## borophosphosilicate glass (BPSG) with 3 B and 2 P atoms per 14 Si atoms (Si$_{28}$B$_6$P$_4$O$_{75}$ cell), reaction B-O + HF → B-F + H-O of one molecule with one B-O bond, at one 1.36 Å bond picked for a low transition state, with the attacked B bonded to 3 O, and the leaving O to 1 B and 1 Si at an angle of 139° to the bond, in the product
r2SCAN+rVV10 results
remark: the glass is a bond-switching model; the attacked bond doesn't fully break
attacked-B Bader charge: 2.46 e
atoms-in-molecules (AIM) net charge of the leaving oxygen: -1.47 e
Bader effective charge of the F atom originating from the molecule: -0.87 e
net Bader charge on the transferring H: 0.67 e

## aqueous HF/acetic acid etch step that breaks the Si-O bond of the SiO$_2$ model cluster SiF$_3$-OSi(OH)$_3$, 3 more waters included explicitly, 1 mol dm⁻³ etchant with its components already associated, proceeds associatively
r2SCAN-D4/SMD//B3LYP-D4 results
remark: this method missed its lab check
reactant-complex free energy at 25 °C, referenced to the free reactants: 5.2 kJ mol⁻¹
first transition-state free energy with respect to infinitely separated reactants (silicon–fluorine bond formation and hydrogen transfer, 25 °C): 19.4 kJ mol⁻¹
relative free energy ΔG of the adduct IM1 at 25 °C (separated reactants taken as zero): -7.8 kJ mol⁻¹
ΔG‡(TS2) with respect to the separated reactants for Si–O bond formation at 25 °C: 11.6 kJ mol⁻¹
ΔG(separated reactants → adduct Int2) at 25 °C: -6.3 kJ mol⁻¹
ΔG(TS3, H transfer) vs. separated reactants at 25 °C: -2.9 kJ mol⁻¹

## low-density amorphous InGaZnO$_4$ (5.24 g/cm³), O atom (bonded to 1 In and 2 Ga; 2.90 Å from the defect) at interstitial H (charge +1; as a hydroxyl; nearest metals Zn at 2.4 Å, In at 2.6 Å, In at 2.9 Å, In at 3.1 Å and Ga at 3.2 Å)
r2SCAN meta-GGA results
remark: such values missed their lab check; a learned potential made the glass
NQCC C_Q for ¹⁷O: 3.01 MHz
EFG tensor asymmetry: 0.82

## NH$_2$/NH-terminated β-Si$_3$N$_4$(0001) (6.0 NH$_2$/nm², 6.0 NH/nm²), etch step (*N)2(*NH)SiCl + HF(g) → (*N)2(*NH)SiF + HCl(g) (HF replacing Cl), cell area 1.50 nm²
transition-state theory on HSE06-D3(BJ)//r2SCAN+rVV10 with a ωB97M-V cluster correction results
remark: r2SCAN+rVV10 missed its lab check on barriers
base-10 logarithm of the reaction rate in s⁻¹ per unoccupied site, starting from the gaseous reactant at 1 Torr and 25 °C: -15.9
base-10 logarithm of the reaction rate in s⁻¹ per unoccupied site, starting from the gaseous reactant at 1 Torr and 250 °C: -7.6
base-10 logarithm of the reaction rate in s⁻¹ per unoccupied site, starting from the gaseous reactant at 1 Torr and 600 °C: -3.2
log10(k/s⁻¹) for barrier crossing from the adsorbed state at 25 °C: -13.2
log10(k/s⁻¹) for barrier crossing from the adsorbed state at 250 °C: -2.0
log10(k/s⁻¹) for barrier crossing from the adsorbed state at 600 °C: 3.9